Simulation summary

Q: What does r²SCAN give for Li on Ga's site next to interstitial Li in wurtzite GaN (P63mc) (charge -1, Cs symmetry, local vibrational mode: the highest of 9 found about its light atoms) (remark: further local modes may be missing)?
A: The ν_harm is 810 cm-1, the harmonic wavenumber (⁶Li in place of ⁷Li at both of the defect's Li) is 862 cm-1 and the harmonic vibrational frequency with one ¹⁴N atom 1.85 Å from the defect's Li replaced by ¹⁵N is 806 cm-1.

Q: What does r²SCAN give for the C-Mg pair (C(O)–Mg(Si)) in alpha-quartz O₂Si (P3₂21) (charge 0, C1 symmetry, local vibrational mode: the only one, mainly a stretch of O-C) (remark: its lab check passed, but had no case like this; the ground state's spin is unsure; may lie within the host's longitudinal optical band)?
A: The ν_harm is 1287 cm-1, the harmonic LVM frequency (defect carbon as ¹³C instead of ¹²C) is 1259 cm-1 and the harmonic vibrational frequency with ¹⁸O substituted for ¹⁶O at an O site 1.37 Å from the defect C atom is 1265 cm-1.

Q: What does PBEsol at r2SCAN's lattice give for the vacancy-H pair (V(Si)–Hᵢ) in 4H-CSi (P6₃mc) (4H polytype, charge -3, Cs symmetry, local vibrational mode: the 3rd highest of 3 found about its light atoms, a bend or wag of H across its bond to C) (remark: further local modes may be missing)?
A: The ν_harm is 975 cm-1.

Q: What does rev-vdW-DF2 give for the band of the symmetric C-H stretch of CH3 bonded to Si (3 modes per cell) at the reacting site after the step O-H* + SiMe3(NMe2) → O-SiMe3* + HNMe2 on hydroxylated wurtzite ZnO(0001), with 5.6 bridging OH per nm² (1.1 nm² cell) (remark: such values missed their lab check in r2SCAN+rVV10; the slab has an unscreened polarization field; the product may have lower forms)?
A: The intensity-weighted ⟨ν̃_harm⟩ is 2916 cm-1.

Task: estimate the RPBE at r2SCAN's lattice result for a P substitutional on Hf (P(Hf)) in monoclinic HfO₂ (P2₁/c) (charge +1, C1 symmetry, local vibrational mode: the highest of 4) (remark: its lab check passed, but had no case like this).
Answer: ν_harm 1000 cm-1

Task: estimate the r2SCAN+rVV10 result for the band of the skeletal bend at B bonded to two F and Ru (the higher in wavenumber of 2 such; one mode per cell) at the reacting site before the step F* + BF2* → BF3 (earlier: BF3 dissociates at its bond to F) on Ru(0001) with no preadsorbed species (slab model with a cell area of 1.0 nm²) (remark: such values missed their lab check in r2SCAN+rVV10).
Answer: ν̃_harm 564 cm-1

Task: estimate the r²SCAN result for Se on Si's site next to interstitial H in diamond cubic Si (Fd-3m) (charge 0, C3v symmetry, local vibrational mode: the highest of 2, mainly a stretch of Si-H) (remark: a nearby empty level may soften the modes too much).
Answer: ν_harm 1946 cm-1, harmonic mode frequency ω (64-site supercell, Brillouin zone sampled at one point) 1938 cm-1, harmonic vibrational frequency of the deuterated defect (H → D) 1396 cm-1 and wavenumber ν̃ in the harmonic approximation (Si-30 replacing one Si-28 atom 1.52 Å away from the defect's H) 1944 cm-1

Q: What does r2SCAN+rVV10 give for the band of the O-H stretch of hydrogen-bonded OH bonded to Ge (one mode per cell) at the reacting site after the step O-H* + Hf(NEtMe)4 → O-Hf(NEtMe)3* + HNEtMe on Ge(100)-2×1 saturated with one OH and one H per dimer (OH groups aligned on one side of the row) (slab model with a cell area of 1.3 nm²) (remark: the product may have lower forms)?
A: The ν̃_harm is 3241 cm-1 and the harmonic freq. (deuterated, H → D) is 2366 cm-1.

Q: What does GGA-PBEsol give for the band of the bend of CH bonded to two C and Hf (the 5th highest in wavenumber of 8 such; 2 modes per cell) at the reacting site after the step O-H* + Hf(MeCp)2Me(OMe) → O-Hf(MeCp)2(OMe)* + CH4 on hydroxylated (0001) surface of α-Al₂O₃ at a bridging OH coverage of 15.3 nm⁻² (slab model with a cell area of 1.4 nm²) (remark: such values missed their lab check in r2SCAN+rVV10; the product may have lower forms)?
A: The intensity-weighted ⟨ν̃_harm⟩ is 922 cm-1.

Q: What does r2SCAN+rVV10 give for the band of the Si-N stretch of NH bonded to Hf and Si (mixed with the motion of the slab's own bonds; one mode per cell) at the reacting site after the step N-H* + Hf(NMe2)4 → N-Hf(NMe2)3* + HNMe2 on β-Si₃N₄(0001) surface terminated with 6.0 NH₂ and 6.0 NH per nm² (slab model with a cell area of 1.5 nm²) (remark: such values missed their lab check in r2SCAN+rVV10; the product may have lower forms)?
A: The ν̃_harm is 891 cm-1.

Q: What does RPBE at r2SCAN's lattice give for the C-Sn pair (C(O)–Sn(Ga)) in β-Ga₂O₃ (charge +1, at a 3-fold site of O and a 6-fold site of Ga, Cs symmetry, local vibrational mode: the only one, mainly a stretch of Sn-C) (remark: its lab check passed, but had no case like this; may lie within the host's longitudinal optical band)?
A: The ν_harm is 828 cm-1.

Task: estimate the rev-vdW-DF2 result for the band of the bend of CH bonded to three C (mixed with the motion of the slab's own bonds; 10 modes per cell) at the reacting site before the step C-H* + MoO2Cl2 → C-MoO2Cl* + HCl on H-terminated diamond(111) (one H per surface C atom) (slab model with a cell area of 0.9 nm²).
Answer: intensity-weighted ⟨ν̃_harm⟩ 1218 cm-1

Task: estimate the PBEsol at r2SCAN's lattice result for interstitial H (Hᵢ) in cubic O₃Sc₂ (Ia-3) (charge +1, C1 symmetry, local vibrational mode: the 3rd highest of 3, a bend or wag of H across its bond to O).
Answer: ν_harm 903 cm-1

Q: What does ωB97X-D3(BJ) give for gaseous AlBrI⁺ (singlet, cation of: bromoiodoaluminium)?
A: The harmonic frequency 1 of 4 (lowest to highest) is 108 cm-1, the harmonic frequency 2 of 4 (lowest to highest) is 110 cm-1, the harmonic frequency 3 of 4 (lowest to highest) is 226 cm-1 and the harmonic frequency 4 of 4 (lowest to highest) is 653 cm-1.

Task: estimate the PBEsol at r2SCAN's lattice result for the Ge-N pair (Ge(La)–N(O)) in A-La₂O₃ (charge +2, at a 4-fold site of O, C1 symmetry, local vibrational mode: the highest of 3 found about its light atoms, an asymmetric O-N-Ge stretch) (remark: its lab check passed, but had no case like this; further local modes may be missing).
Answer: ν_harm 802 cm-1

Q: What does ωB97X-D3(BJ) give for gaseous WBr3⁻ (quintet, anion of: tungsten tribromide)?
A: The harmonic frequency 1 of 6 (lowest to highest) is 34 cm-1, the harmonic frequency 2 of 6 (lowest to highest) is 57 cm-1, the harmonic frequency 3 of 6 (lowest to highest) is 72 cm-1, the harmonic frequency 4 of 6 (lowest to highest) is 202 cm-1, the harmonic frequency 5 of 6 (lowest to highest) is 231 cm-1 and the harmonic frequency 6 of 6 (lowest to highest) is 245 cm-1.